First-principles data

According to DFT (LDA), Ba-substituted polar orthorhombic HfO2 with Ba on 3.12% of cation sites and 1.56% of the O sites vacant to compensate it (clamped to the polar phase's (001) plane at -3% biaxial strain, in its own lowest orientation, one quasi-random Hf31BaO63 cell) (remark: not checked against measurements) has a shortest pseudocubic lattice parameter of 4.829 Å, a middle pseudocubic lattice parameter of 5.046 Å and a longest cell edge in the pseudocubic setting of 5.258 Å.
At the DFT (LDA) level, antipolar o-Hf0.5Zr0.5O2 (Pbca) containing 6.25% Gd and 3.12% Si on a cation basis plus compensating V_O on 1.56% of the O sublattice (stress-free, one quasi-random Zr15Hf14Gd2SiO63 cell) (remark: not checked against measurements) shows a shortest pseudocubic lattice parameter of 4.990 Å, a middle pseudocubic lattice parameter of 5.037 Å and a longest cell edge in the pseudocubic setting of 5.190 Å.